Calculated properties

Q: What does ωB97M-V//ωB97X-D3(BJ) give for the gas-phase dissociation Cu(OiPr)⁻ → Cu + OiPr⁻ (remark: not checked against measurements)?
A: The dissociation energy at 0 K is 1.91 eV.

Q: What does ωB97M-V//ωB97X-D3(BJ) give for the gas-phase dissociation AlCl(NEtMe)⁻ → Al(NEtMe) + Cl⁻ (remark: not checked against measurements)?
A: The dissociation energy at 0 K is 1.47 eV.

Q: What does ωB97M-V//ωB97X-D3(BJ) give for the gas-phase dissociation InH(OMe)2⁻ → In(OMe)2⁻ + H (remark: not checked against measurements)?
A: The dissociation energy at 0 K is 1.34 eV.

Q: What does ωB97M-V//ωB97X-D3(BJ) give for the reaction HfOF2⁺(g) → HfOF⁺(g) + F(g) (remark: not checked against measurements)?
A: The dissociation energy at 0 K is 3.95 eV.

Q: What does ωB97M-V//ωB97X-D3(BJ) give for anion dissociation (TiOF2⁻ → TiOF + F⁻, gas phase) (remark: not checked against measurements; unsure, as CCSD(T) disagrees)?
A: The dissociation energy at 0 K is 4.78 eV.

Q: What does ωB97M-V//ωB97X-D3(BJ) give for the gas-phase dissociation TiF4(NHMe2)⁻ → TiF4⁻ + HNMe2 (remark: not checked against measurements)?
A: The dissociation energy at 0 K is 0.45 eV.

Q: What does ωB97M-V//ωB97X-D3(BJ) give for the gas-phase dissociation Ni(OMe)⁻ → Ni⁻ + OCH3 (remark: not checked against measurements; a ground state's spin is unsure; an electronic state is unsure)?
A: The dissociation energy at 0 K is 2.86 eV.

Task: estimate the ωB97M-V//ωB97X-D3(BJ) result for the gas-phase dissociation Fe(dmbd)(CO)2⁻ → Fe(CO)2⁻ + dmbd (dmbd: 2,3-dimethylbutadiene) (remark: not checked against measurements; a ground state's spin is unsure; spin-contaminated).
Answer: dissociation energy at 0 K 2.52 eV